AlAs (space group F-43m), interstitial Zn at the Al core of the 30° Shockley partial, Burgers vector 1/6⟨112⟩, line along ⟨110⟩, glide plane (111), core structure: glide set, with its core atoms paired along the line, one defect per 16.1 Å of line | DFT-r2SCAN | shortest bond length of Zn at the dislocation core in the +2 charge state 2.65 Å | Loewdin partial charge of the zinc atom at the dislocation core, for overall defect charge +2 1.21 e | lowest-energy site to core center distance (q = +2) 0.7 Å | percentage excess in Voronoi volume, in the pristine core, at its preferred site in charge state +2 3.0 %
amorphous oxide with a metal composition of In:Ga:Zn = 5:1:6, In atom (neighbours O at 2.08, 2.13, 2.15, 2.25, 2.25 and 2.35 Å; nearest metal Zn at 2.99 Å), quenched structure 7, no defects | LAK ΔSCF on r2SCAN geometries (remark: not checked against measurements; a learned potential made the glass) | core-electron binding energy shift ΔCEBE of In 3d from the In mean in the defect-free film -0.05 eV
O vacancy near the nitrided SiO2/4H-SiC interface (polar faces), 2.0 Å into the amorphous SiO2 film, measured from interface 1 (Si-polar (0001) surface of 4H-SiC in contact with nitrided SiO2), site with 2-fold coordination to Si | DFT-HSE06 (remark: one site in one model; the carrier is trapped on other atoms nearby; its rebonding leaves an atom further out short of a bond; this method missed its lab check) | vertical transition level for charge +1 to +2 above the VBM of 4H-SiC 0.40 eV | relaxation energy after the vertical transition from charge +1 to +2 0.94 eV | total mass-weighted displacement, +2/+1 1.9 amu^½ Å
Ge segregated at the Σ3 (112)[1-10] symmetric tilt grain boundary in fcc Ir, 1 solute atom per 0.72 nm² | DFT-PBEsol (remark: only its sign in r2SCAN was checked against measurements) | Rice-Wang embrittlement energy per solute atom, signed negative for embrittlers and positive for cohesion enhancers, solute at its lowest-energy site on either fracture surface -2.00 eV